DFT results

Q: What does transition-state theory with Eckart tunneling on ωB97M-V//ωB97X-D3(BJ) give for the gas-phase ligand exchange MoO2F2 + SiH2Cl2 → MoO2ClF + SiH2ClF (remark: not checked against measurements)?
A: The log10 of the bimolecular rate constant in cm³/(molecule·s) at 100 °C (high-pressure limit) is -21.7, the log10 of the bimolecular rate constant in cm³/(molecule·s) at 200 °C (high-pressure limit) is -20.3, the log10 of the bimolecular rate constant in cm³/(molecule·s) at 300 °C (high-pressure limit) is -19.3 and the log10 of the bimolecular rate constant in cm³/(molecule·s) at 400 °C (high-pressure limit) is -18.6.

Task: estimate the transition-state theory with Eckart tunneling on PW6B95-D3(BJ)//ωB97X-D3(BJ) result for the gas-phase reaction RuO4 + HOSiH2OSiH2OH → RuO3(OSiH2OSiH2OH)(OH) (second reactant: a molecular model of a pair of neighbouring silanols; surface modeled: silica) (remark: not checked against measurements; a proton relay through the neighboring OH wasn't searched, and can be far lower).
Answer: log10 of the bimolecular rate constant in cm³/(molecule·s) at 100 °C (high-pressure limit) -30.3, log10 of the bimolecular rate constant in cm³/(molecule·s) at 200 °C (high-pressure limit) -27.2, log10 of the bimolecular rate constant in cm³/(molecule·s) at 300 °C (high-pressure limit) -25.1 and log10 of the bimolecular rate constant in cm³/(molecule·s) at 400 °C (high-pressure limit) -23.6

Q: What does transition-state theory with Eckart tunneling on CCSD(T)//ωB97X-D3(BJ) give for the protonolysis reaction MoO2I2(g) + HCl(g) → MoO2ClI(g) + HI(g) (remark: the same calculation in ωB97M-V missed its lab check on rates; its basis overbinds saddles with such heavy atoms, so the barrier is probably too low)?
A: The log10 of the bimolecular rate constant in cm³/(molecule·s) at 100 °C (high-pressure limit) is -21.8, the log10 of the bimolecular rate constant in cm³/(molecule·s) at 200 °C (high-pressure limit) is -20.0, the log10 of the bimolecular rate constant in cm³/(molecule·s) at 300 °C (high-pressure limit) is -18.7 and the log10 of the bimolecular rate constant in cm³/(molecule·s) at 400 °C (high-pressure limit) is -17.8.

Q: What does transition-state theory with Eckart tunneling on PBE0-D3(BJ)//ωB97X-D3(BJ) give for the gas-phase ligand-exchange reaction GeCl4 + Si2H6 → GeHCl3 + SiH3SiH2Cl (remark: not checked against measurements)?
A: The log10 of the bimolecular rate constant in cm³/(molecule·s) at 100 °C (high-pressure limit) is -35.6, the log10 of the bimolecular rate constant in cm³/(molecule·s) at 200 °C (high-pressure limit) is -30.9, the log10 of the bimolecular rate constant in cm³/(molecule·s) at 300 °C (high-pressure limit) is -27.9 and the log10 of the bimolecular rate constant in cm³/(molecule·s) at 400 °C (high-pressure limit) is -25.7.

Q: What does transition-state theory with Eckart tunneling on r2SCAN-D4//ωB97X-D3(BJ) give for the Pt(acac)2 + Zn(C2H5)2 → Pt(C2H5)(acac) + Zn(C2H5)(acac) ligand-transfer reaction in the gas phase (acac: acetylacetonate) (remark: not checked against measurements)?
A: The log10 of the bimolecular rate constant in cm³/(molecule·s) at 100 °C (high-pressure limit) is -26.5, the log10 of the bimolecular rate constant in cm³/(molecule·s) at 200 °C (high-pressure limit) is -24.2, the log10 of the bimolecular rate constant in cm³/(molecule·s) at 300 °C (high-pressure limit) is -22.7 and the log10 of the bimolecular rate constant in cm³/(molecule·s) at 400 °C (high-pressure limit) is -21.6.

Task: estimate the transition-state theory with Eckart tunneling on PBE0-D3(BJ)//ωB97X-D3(BJ) result for the gas-phase oxidative addition Co(CH2CHCH2)(CO)2 + H2 → CoH2(CH2CHCH2)(CO)2 (remark: the same calculation in ωB97M-V missed its lab check on rates; may be far slower at low pressure).
Answer: log10 of the bimolecular rate constant in cm³/(molecule·s) at 100 °C (high-pressure limit) -17.0, log10 of the bimolecular rate constant in cm³/(molecule·s) at 200 °C (high-pressure limit) -16.0, log10 of the bimolecular rate constant in cm³/(molecule·s) at 300 °C (high-pressure limit) -15.3 and log10 of the bimolecular rate constant in cm³/(molecule·s) at 400 °C (high-pressure limit) -14.8

Q: What does transition-state theory with Eckart tunneling on r2SCAN-D4//ωB97X-D3(BJ) give for the protonolysis reaction WOF4(g) + CH3OH(g) → WO(CH3O)F3(g) + HF(g) (remark: the same calculation in ωB97M-V missed its lab check on rates)?
A: The log10 of the bimolecular rate constant in cm³/(molecule·s) at 100 °C (high-pressure limit) is -13.3, the log10 of the bimolecular rate constant in cm³/(molecule·s) at 200 °C (high-pressure limit) is -13.4, the log10 of the bimolecular rate constant in cm³/(molecule·s) at 300 °C (high-pressure limit) is -13.5 and the log10 of the bimolecular rate constant in cm³/(molecule·s) at 400 °C (high-pressure limit) is -13.5.

Task: estimate the transition-state theory with Eckart tunneling on PBE0-D3(BJ)//ωB97X-D3(BJ) result for the gas-phase abstraction SiHCl3 + Cl → SiCl3 + HCl (remark: overstated, as the saddle lies below the reactants).
Answer: log10 of the bimolecular rate constant in cm³/(molecule·s) at 100 °C (high-pressure limit) -10.9, log10 of the bimolecular rate constant in cm³/(molecule·s) at 200 °C (high-pressure limit) -10.9, log10 of the bimolecular rate constant in cm³/(molecule·s) at 300 °C (high-pressure limit) -11.0 and log10 of the bimolecular rate constant in cm³/(molecule·s) at 400 °C (high-pressure limit) -11.0

Task: estimate the transition-state theory with Eckart tunneling on PW6B95-D3(BJ)//ωB97X-D3(BJ) result for the gas-phase metathesis RuOF4 + SiH3N(CH3)2 → RuO(N(CH3)2)F3 + SiH3F (remark: not checked against measurements; in ωB97M-V at 300 °C it's limited by collisions, so only an upper bound; overstated, as the saddle lies below the reactants).
Answer: log10 of the bimolecular rate constant in cm³/(molecule·s) at 100 °C (high-pressure limit) -9.5, log10 of the bimolecular rate constant in cm³/(molecule·s) at 200 °C (high-pressure limit) -9.5, log10 of the bimolecular rate constant in cm³/(molecule·s) at 300 °C (high-pressure limit) -9.4 and log10 of the bimolecular rate constant in cm³/(molecule·s) at 400 °C (high-pressure limit) -9.5

Task: estimate the transition-state theory with Eckart tunneling on PBE0-D3(BJ)//ωB97X-D3(BJ) result for the gas-phase reaction Hf(CH3O)3Cp + Si(NH2)4 → Hf(NHSi(NH2)3)(CH3O)2Cp + CH3OH (second reactant: a molecular model of an amino group; surface modeled: silicon nitride) (remark: not checked against measurements; another of the model's groups binds in the highest saddle, which may lie too low; overstated, as the saddle lies below the reactants).
Answer: log10 of the bimolecular rate constant in cm³/(molecule·s) at 100 °C (high-pressure limit) -17.4, log10 of the bimolecular rate constant in cm³/(molecule·s) at 200 °C (high-pressure limit) -17.3, log10 of the bimolecular rate constant in cm³/(molecule·s) at 300 °C (high-pressure limit) -17.2 and log10 of the bimolecular rate constant in cm³/(molecule·s) at 400 °C (high-pressure limit) -17.0

Q: What does transition-state theory with Eckart tunneling on CCSD(T)//ωB97X-D3(BJ) give for the gas-phase protolysis MoCl4 + HCOOH → Mo(HCOO)Cl3 + HCl (remark: the same calculation in ωB97M-V missed its lab check on rates; its basis overbinds saddles with such heavy atoms, so the barrier is probably too low)?
A: The log10 of the bimolecular rate constant in cm³/(molecule·s) at 100 °C (high-pressure limit) is -16.8, the log10 of the bimolecular rate constant in cm³/(molecule·s) at 200 °C (high-pressure limit) is -16.1, the log10 of the bimolecular rate constant in cm³/(molecule·s) at 300 °C (high-pressure limit) is -15.6 and the log10 of the bimolecular rate constant in cm³/(molecule·s) at 400 °C (high-pressure limit) is -15.2.

Q: What does transition-state theory with Eckart tunneling on PW6B95-D3(BJ)//ωB97X-D3(BJ) give for the gas-phase oxidative addition RhCp + Si2H6 → Rh(SiH3)2Cp (remark: the same calculation in ωB97M-V missed its lab check on rates; in ωB97M-V at 300 °C it's limited by collisions, so only an upper bound; needs a change of spin, so may be far slower; overstated, as the saddle lies below the reactants; may be far slower at low pressure; a path in another spin may be far faster)?
A: The log10 k_HPL (triplet pathway, T = 100 °C, k in cm³/molecule/s) is -9.5, the log10 k_HPL (triplet pathway, T = 200 °C, k in cm³/molecule/s) is -9.4, the log10 k_HPL (triplet pathway, T = 300 °C, k in cm³/molecule/s) is -9.4 and the log10 k_HPL (triplet pathway, T = 400 °C, k in cm³/molecule/s) is -9.4.

Task: estimate the transition-state theory with Eckart tunneling on PBE0-D3(BJ)//ωB97X-D3(BJ) result for the gas-phase reaction H2O + Si(OCH3)(OSiH3)3 → Si(OH)(OSiH3)3 + CH3OH (second reactant: a molecular model of a methoxy group; surface modeled: silica) (remark: not checked against measurements).
Answer: log10 of the bimolecular rate constant in cm³/(molecule·s) at 100 °C (high-pressure limit) -54.3, log10 of the bimolecular rate constant in cm³/(molecule·s) at 200 °C (high-pressure limit) -45.9, log10 of the bimolecular rate constant in cm³/(molecule·s) at 300 °C (high-pressure limit) -40.3 and log10 of the bimolecular rate constant in cm³/(molecule·s) at 400 °C (high-pressure limit) -36.4

Q: What does transition-state theory with Eckart tunneling on ωB97M-V//ωB97X-D3(BJ) give for the gas-phase ligand exchange WOCl4 + Al(CH3)3 → WO(CH3)Cl3 + Al(CH3)2Cl (remark: not checked against measurements; overstated, as the saddle lies below the reactants)?
A: The log10 of the bimolecular rate constant in cm³/(molecule·s) at 100 °C (high-pressure limit) is -11.2, the log10 of the bimolecular rate constant in cm³/(molecule·s) at 200 °C (high-pressure limit) is -12.0, the log10 of the bimolecular rate constant in cm³/(molecule·s) at 300 °C (high-pressure limit) is -12.6 and the log10 of the bimolecular rate constant in cm³/(molecule·s) at 400 °C (high-pressure limit) is -12.9.

Task: estimate the transition-state theory with Eckart tunneling on PW6B95-D3(BJ)//ωB97X-D3(BJ) result for the gas-phase ligand-exchange reaction MoO2F2 + AlH(CH3)2 → MoH(O)2F + Al(CH3)2F (remark: not checked against measurements; in ωB97M-V at 300 °C it's limited by collisions, so only an upper bound; overstated, as the saddle lies below the reactants).
Answer: log10 of the bimolecular rate constant in cm³/(molecule·s) at 100 °C (high-pressure limit) -9.5, log10 of the bimolecular rate constant in cm³/(molecule·s) at 200 °C (high-pressure limit) -9.4, log10 of the bimolecular rate constant in cm³/(molecule·s) at 300 °C (high-pressure limit) -9.4 and log10 of the bimolecular rate constant in cm³/(molecule·s) at 400 °C (high-pressure limit) -9.3

Task: estimate the transition-state theory with Eckart tunneling on r2SCAN-D4//ωB97X-D3(BJ) result for the gas-phase ligand-exchange reaction RhCl(CO)2 + AlH3 → RhH(CO)2 + AlH2Cl (remark: not checked against measurements; in ωB97M-V at 300 °C it's limited by collisions, so only an upper bound; overstated, as the saddle lies below the reactants; the pair may be trapped as a complex).
Answer: log10 of the bimolecular rate constant in cm³/(molecule·s) at 100 °C (high-pressure limit) -9.4, log10 of the bimolecular rate constant in cm³/(molecule·s) at 200 °C (high-pressure limit) -9.3, log10 of the bimolecular rate constant in cm³/(molecule·s) at 300 °C (high-pressure limit) -9.3 and log10 of the bimolecular rate constant in cm³/(molecule·s) at 400 °C (high-pressure limit) -9.2

Task: estimate the transition-state theory with Eckart tunneling on PBE0-D3(BJ)//ωB97X-D3(BJ) result for the gas-phase ligand-exchange reaction MoO2Cl2 + Zn(C2H5)2 → MoO2(C2H5)Cl + Zn(C2H5)Cl (remark: not checked against measurements).
Answer: log10 of the bimolecular rate constant in cm³/(molecule·s) at 100 °C (high-pressure limit) -16.4, log10 of the bimolecular rate constant in cm³/(molecule·s) at 200 °C (high-pressure limit) -16.3, log10 of the bimolecular rate constant in cm³/(molecule·s) at 300 °C (high-pressure limit) -16.2 and log10 of the bimolecular rate constant in cm³/(molecule·s) at 400 °C (high-pressure limit) -16.1

Task: estimate the transition-state theory with Eckart tunneling on PW6B95-D3(BJ)//ωB97X-D3(BJ) result for the gas-phase reaction Ru(tmm)(CO)2 + SiH3NHSiH3 → RuH(N(SiH3)2)(tmm)(CO)2 (second reactant: a molecular model of an imide bridge; surface modeled: silicon nitride; tmm: trimethylenemethane) (remark: not checked against measurements; in ωB97M-V at 300 °C it's limited by the product's own Gibbs energy, so only an upper bound; the pair has a much lower bound form, so the molecule may stay on the site instead; a species has a lower, rearranged form; needs a change of spin, so may be far slower; a species is a high-lying triplet, not what would really form).
Answer: common logarithm of the limiting high-pressure second-order rate constant in cm³/(molecule·s) at 100 °C via the singlet pathway -38.0, common logarithm of the limiting high-pressure second-order rate constant in cm³/(molecule·s) at 200 °C via the singlet pathway -32.9, common logarithm of the limiting high-pressure second-order rate constant in cm³/(molecule·s) at 300 °C via the singlet pathway -29.5 and common logarithm of the limiting high-pressure second-order rate constant in cm³/(molecule·s) at 400 °C via the singlet pathway -27.0

Q: What does transition-state theory with Eckart tunneling on ωB97M-V//ωB97X-D3(BJ) (ωB97X-V for some structures) give for the gas-phase reaction Ru(C6H6) + Si(OH)4 → RuH(OSi(OH)3)(C6H6) (second reactant: a molecular model of a silanol, in a model with no Si-H; surface modeled: silica) (remark: not checked against measurements; another of the model's groups binds in the highest saddle, which may lie too low; needs a change of spin, so may be far slower; overstated, as the saddle lies below the reactants)?
A: The common logarithm of the limiting high-pressure second-order rate constant in cm³/(molecule·s) at 100 °C via the singlet pathway is -13.4, the common logarithm of the limiting high-pressure second-order rate constant in cm³/(molecule·s) at 200 °C via the singlet pathway is -13.9, the common logarithm of the limiting high-pressure second-order rate constant in cm³/(molecule·s) at 300 °C via the singlet pathway is -14.2 and the common logarithm of the limiting high-pressure second-order rate constant in cm³/(molecule·s) at 400 °C via the singlet pathway is -14.3.

Q: What does transition-state theory with Eckart tunneling on ωB97M-V//ωB97X-D3(BJ) give for the homogeneous gas reaction MoO2F2 + N2H4 → MoO(NH2NH)(OH)F2 (addition route) (remark: not checked against measurements; may be far slower at low pressure)?
A: The log10 of the bimolecular rate constant in cm³/(molecule·s) at 100 °C (high-pressure limit) is -22.7, the log10 of the bimolecular rate constant in cm³/(molecule·s) at 200 °C (high-pressure limit) is -21.2, the log10 of the bimolecular rate constant in cm³/(molecule·s) at 300 °C (high-pressure limit) is -20.1 and the log10 of the bimolecular rate constant in cm³/(molecule·s) at 400 °C (high-pressure limit) is -19.3.

Q: What does transition-state theory with Eckart tunneling on PW6B95-D3(BJ)//ωB97X-D3(BJ) give for GeH4 + Si2H6 → GeH3SiH3 + SiH4 (silylation, gas phase) (remark: not checked against measurements)?
A: The log10 of the bimolecular rate constant in cm³/(molecule·s) at 100 °C (high-pressure limit) is -52.2, the log10 of the bimolecular rate constant in cm³/(molecule·s) at 200 °C (high-pressure limit) is -43.7, the log10 of the bimolecular rate constant in cm³/(molecule·s) at 300 °C (high-pressure limit) is -38.2 and the log10 of the bimolecular rate constant in cm³/(molecule·s) at 400 °C (high-pressure limit) is -34.2.

Q: What does transition-state theory with Eckart tunneling on ωB97M-V//ωB97X-D3(BJ) give for the formation of Ta(CH3)3Cl and SiH3Cl from Ta(CH3)3Cl2 and SiH3 via gas-phase abstraction (remark: not checked against measurements; part of the path wasn't followed, so the barrier may be higher; overstated, as the saddle lies below the reactants; strong spin-orbit coupling is left out)?
A: The log10 of the bimolecular rate constant in cm³/(molecule·s) at 100 °C (high-pressure limit) is -10.0, the log10 of the bimolecular rate constant in cm³/(molecule·s) at 200 °C (high-pressure limit) is -10.6, the log10 of the bimolecular rate constant in cm³/(molecule·s) at 300 °C (high-pressure limit) is -11.0 and the log10 of the bimolecular rate constant in cm³/(molecule·s) at 400 °C (high-pressure limit) is -11.2.

Task: estimate the transition-state theory with Eckart tunneling on PW6B95-D3(BJ)//ωB97X-D3(BJ) result for the gas-phase reaction of Ir(acac)(CO)2 with SiH2Cl2 to give IrH(CO)2 and SiHCl2OC(CH3)(CHC(CH3)(O)) by ligand exchange (acac: acetylacetonate) (remark: not checked against measurements).
Answer: log10 of the bimolecular rate constant in cm³/(molecule·s) at 100 °C (high-pressure limit) -27.7, log10 of the bimolecular rate constant in cm³/(molecule·s) at 200 °C (high-pressure limit) -25.1, log10 of the bimolecular rate constant in cm³/(molecule·s) at 300 °C (high-pressure limit) -23.3 and log10 of the bimolecular rate constant in cm³/(molecule·s) at 400 °C (high-pressure limit) -22.1

Q: What does transition-state theory with Eckart tunneling on ωB97M-V//ωB97X-D3(BJ) give for the gas-phase protolysis Pt(CH3)3Cp + HCOOH → Pt(HCOO)(CH3)2Cp + CH4 (remark: this method missed its lab check on rates)?
A: The log10 of the bimolecular rate constant in cm³/(molecule·s) at 100 °C (high-pressure limit) is -33.3, the log10 of the bimolecular rate constant in cm³/(molecule·s) at 200 °C (high-pressure limit) is -29.7, the log10 of the bimolecular rate constant in cm³/(molecule·s) at 300 °C (high-pressure limit) is -27.2 and the log10 of the bimolecular rate constant in cm³/(molecule·s) at 400 °C (high-pressure limit) is -25.4.

Q: What does transition-state theory with Eckart tunneling on ωB97M-V//ωB97X-D3(BJ) give for the gas-phase silylation WH2Cp2 + Si2H6 → WH(SiH3)Cp2 + SiH4 (remark: not checked against measurements; a lower saddle may exist)?
A: The log10 of the bimolecular rate constant in cm³/(molecule·s) at 100 °C (high-pressure limit) is -40.6, the log10 of the bimolecular rate constant in cm³/(molecule·s) at 200 °C (high-pressure limit) is -35.0, the log10 of the bimolecular rate constant in cm³/(molecule·s) at 300 °C (high-pressure limit) is -31.4 and the log10 of the bimolecular rate constant in cm³/(molecule·s) at 400 °C (high-pressure limit) is -28.8.

Q: What does transition-state theory with Eckart tunneling on PW6B95-D3(BJ)//ωB97X-D3(BJ) give for the gas-phase reaction WCl5 + HOSiH2OSiH2OH → W(OSiH2OSiH2OH)Cl4 + HCl (path: proton relay through the neighboring OH; second reactant: a molecular model of a pair of neighbouring silanols; surface modeled: silica) (remark: not checked against measurements; the direct proton transfer may be lower; overstated, as the saddle lies below the reactants; strong spin-orbit coupling is left out)?
A: The log10 of the bimolecular rate constant in cm³/(molecule·s) at 100 °C (high-pressure limit) is -12.3, the log10 of the bimolecular rate constant in cm³/(molecule·s) at 200 °C (high-pressure limit) is -13.3, the log10 of the bimolecular rate constant in cm³/(molecule·s) at 300 °C (high-pressure limit) is -13.8 and the log10 of the bimolecular rate constant in cm³/(molecule·s) at 400 °C (high-pressure limit) is -14.2.

Q: What does transition-state theory with Eckart tunneling on r2SCAN-D4//ωB97X-D3(BJ) give for the gas-phase reaction Hf(CH3O)(MeCp)2(CH3) + HOSiH2OSiH2OH → Hf(OSiH2OSiH2OH)(CH3O)(MeCp)(CH3) + MeCpH (second reactant: a molecular model of a pair of neighbouring silanols; surface modeled: silica; MeCpH: 1-methylcyclopentadiene) (remark: not checked against measurements; a proton relay through the neighboring OH wasn't searched, and can be far lower)?
A: The log10 of the bimolecular rate constant in cm³/(molecule·s) at 100 °C (high-pressure limit) is -18.8, the log10 of the bimolecular rate constant in cm³/(molecule·s) at 200 °C (high-pressure limit) is -18.5, the log10 of the bimolecular rate constant in cm³/(molecule·s) at 300 °C (high-pressure limit) is -18.3 and the log10 of the bimolecular rate constant in cm³/(molecule·s) at 400 °C (high-pressure limit) is -18.1.

Q: What does transition-state theory with Eckart tunneling on PW6B95-D3(BJ)//ωB97X-D3(BJ) give for the gas-phase reaction Si(CH3)3(OCH3) + Si(OH)(OSiH3)3 → Si(OH)(CH3)3 + Si(OCH3)(OSiH3)3 (second reactant: a molecular model of a lone silanol; surface modeled: silica) (remark: not checked against measurements; part of the path wasn't followed, so the barrier may be higher)?
A: The log10 of the bimolecular rate constant in cm³/(molecule·s) at 100 °C (high-pressure limit) is -28.3, the log10 of the bimolecular rate constant in cm³/(molecule·s) at 200 °C (high-pressure limit) is -26.2, the log10 of the bimolecular rate constant in cm³/(molecule·s) at 300 °C (high-pressure limit) is -24.8 and the log10 of the bimolecular rate constant in cm³/(molecule·s) at 400 °C (high-pressure limit) is -23.7.

Task: estimate the transition-state theory with Eckart tunneling on PBE0-D3(BJ)//ωB97X-D3(BJ) result for the homogeneous gas reaction MoOCl3 + BH3 → MoH(BH2O)Cl3 (addition route) (remark: not checked against measurements; part of the path wasn't followed, so the barrier may be higher; overstated, as the saddle lies below the reactants; may be far slower at low pressure).
Answer: log10 of the bimolecular rate constant in cm³/(molecule·s) at 100 °C (high-pressure limit) -10.5, log10 of the bimolecular rate constant in cm³/(molecule·s) at 200 °C (high-pressure limit) -11.2, log10 of the bimolecular rate constant in cm³/(molecule·s) at 300 °C (high-pressure limit) -11.6 and log10 of the bimolecular rate constant in cm³/(molecule·s) at 400 °C (high-pressure limit) -11.8

Q: What does transition-state theory with Eckart tunneling on r2SCAN-D4//ωB97X-D3(BJ) give for the protonolysis reaction SiH2Cl2(g) + CH3CH(CH3)OH(g) → SiH2ClOCH(CH3)2(g) + HCl(g) (remark: the same calculation in ωB97M-V missed its lab check on rates)?
A: The log10 of the bimolecular rate constant in cm³/(molecule·s) at 100 °C (high-pressure limit) is -18.4, the log10 of the bimolecular rate constant in cm³/(molecule·s) at 200 °C (high-pressure limit) is -17.8, the log10 of the bimolecular rate constant in cm³/(molecule·s) at 300 °C (high-pressure limit) is -17.3 and the log10 of the bimolecular rate constant in cm³/(molecule·s) at 400 °C (high-pressure limit) is -17.0.

Q: What does transition-state theory with Eckart tunneling on PBE0-D3(BJ)//ωB97X-D3(BJ) give for the gas-phase ligand exchange MoF6 + SiCl4 → MoClF5 + SiCl3F (remark: not checked against measurements)?
A: The log10 of the bimolecular rate constant in cm³/(molecule·s) at 100 °C (high-pressure limit) is -32.0, the log10 of the bimolecular rate constant in cm³/(molecule·s) at 200 °C (high-pressure limit) is -28.4, the log10 of the bimolecular rate constant in cm³/(molecule·s) at 300 °C (high-pressure limit) is -25.9 and the log10 of the bimolecular rate constant in cm³/(molecule·s) at 400 °C (high-pressure limit) is -24.2.

Task: estimate the transition-state theory with Eckart tunneling on CCSD(T)//ωB97X-D3(BJ) (ωB97X-V for some structures) result for MoOCl4 + SiH4 → MoO(SiH3)Cl3 + HCl (silylation, gas phase) (remark: not checked against measurements; its basis overbinds saddles with such heavy atoms, so the barrier is probably too low).
Answer: log10 of the bimolecular rate constant in cm³/(molecule·s) at 100 °C (high-pressure limit) -29.1, log10 of the bimolecular rate constant in cm³/(molecule·s) at 200 °C (high-pressure limit) -25.7, log10 of the bimolecular rate constant in cm³/(molecule·s) at 300 °C (high-pressure limit) -23.4 and log10 of the bimolecular rate constant in cm³/(molecule·s) at 400 °C (high-pressure limit) -21.7